intermetallic NiAl in Pm-3m, freestanding NW (wire axis ∥ [100], D = 0.56 nm), 6 atoms per repeat, as Al3Ni3 / RPBE on rescaled r²SCAN geometries (remark: this method missed its lab check on elements' work functions) / Φ: 4.24 eV
monoclinic HfO2, complex formed by titanium incorporated on the hafnium sublattice and the oxygen self-interstitial, charge -2, on the O site with 3 Hf at 2.04 to 2.14 Å, atom: O with 3 Hf at 2.06 to 2.22 Å and 5 O at 2.36 to 2.60 Å, part of the defect / PBEsol ΔSCF on r²SCAN geometries (remark: such values missed their lab check) / O 1s BE shift referenced to the mean over O sites in the pristine host: -1.33 eV
TiO2 (rutile phase, 8-f.u. supercell, 1 Ti replaced with Si), (110) film at +2% biaxial strain, space group C2, the ideal rutile cell's axes a ≤ b / r²SCAN+rVV10 (remark: not checked against measurements; functionals disagree on how polar it is; for one orientation of the dopants; undoped rutile TiO2 comes out much too soft; includes local shifts around the defects) / mean polar displacement Δ_Ti along a: 0.018 Å / mean Ti polar displacement ⟨ub⟩: 0.018 Å / mean polar displacement Δ_Ti along c: 0.000 Å
AlH(N(CH3)3)(ads) on Rh(111) / rev-vdW-DF2 / nearest-neighbour Al_ads–Rh_surf distance: 2.36 Å / nearest-neighbour H_ads–Rh_surf distance: 1.64 Å / Al–N bond length in the adsorbate: 2.00 Å / C–N bond length in the adsorbate: 1.49 Å / Al–H bond length in the adsorbate: 1.99 Å
zinc-blende GaSb in F-43m, N on Sb's site, with the pure elements as reservoirs / HSE (remark: an unsure finite-size correction; not checked against measurements) / defect formation energy at the valence band maximum (q = -1): 2.77 eV
α-cristobalite SiO2(101) with 4.9 single silanols per nm², reaction O-InMe2* + NH3 → O-InMe(NH2)* + CH4 (co-reactant's ligand exchange; following O-H* + InMe3 → O-InMe2* + CH4; the grafted In is bonded to one O and one OH of the surface), 1.63 nm² cell / r²SCAN+rVV10 / r(In-N), bond formed, in the product geometry: 2.09 Å / r(H-O), bond formed, in the product geometry: 1.03 Å
AsGaIn≡As• centre near the interface of Al2O3 on As-terminated In0.5Ga0.5As(001), 1.3 Å into the In0.5Ga0.5As from interface 1, the upper As-terminated (001) face of In0.5Ga0.5As against Al2O3, total charge +1, reaction: As-H + H in a bond of the channel → bare As + H2 / HISS (remark: one path at one site in one model; the bonds that change differ from those named; the reactants have a lower arrangement; a lower spin state wasn't relaxed; not checked against measurements) / barrier for the forward reaction: 2.14 eV / reaction energy: 1.26 eV
CH4 adsorbed on hydroxylated rutile SnO2(110), with 4.7 terminal OH and 4.7 bridging OH per nm², coverage 0.78 per nm², intact / ωB97M-V//r²SCAN+rVV10 (remark: not checked against measurements; depends on the slab's thickness) / adsorption energy, negative when adsorption is favourable: -0.17 eV